{"compound": "a free-standing (111) film of 5 cation layers cut from monoclinic (P21/c) ZrO2", "system": "with 1 HF taken up on each face per 49 Å² cell", "method": "r2SCAN+rVV10", "remark": "not checked against measurements", "mean bond length of F bound to 1 cation (at the surface) [Å]": 1.98, "mean Bader charge of F bound to 1 cation (at the surface) [e]": -0.74, "mean bond length of O bound to 2 cations (at the surface) [Å]": 2.02, "mean Bader charge of O bound to 2 cations (at the surface) [e]": -1.28, "mean bond length of O bound to 3 cations (at the surface) [Å]": 2.15, "mean Bader charge of O bound to 3 cations (at the surface) [e]": -1.32}
{"compound": "a free-standing (101) film of 8 cation layers cut from polar orthorhombic (Pca21) HfO2", "system": "polar axis c, 1×2 cell, with 1 × (F⁻ added on the positive face and O replaced by F on the negative face) per 73 Å² cell", "method": "r2SCAN+rVV10", "remark": "not checked against measurements", "mean bond length of F bound to 1 cation (at the polarization's negative face) [Å]": 1.91, "mean Bader charge of F bound to 1 cation (at the polarization's negative face) [e]": -0.70, "mean bond length of O bound to 2 cations (at the polarization's negative face) [Å]": 2.00, "mean Bader charge of O bound to 2 cations (at the polarization's negative face) [e]": -1.25, "mean bond length of O bound to 3 cations (at the polarization's negative face) [Å]": 2.11, "mean Bader charge of O bound to 3 cations (at the polarization's negative face) [e]": -1.31}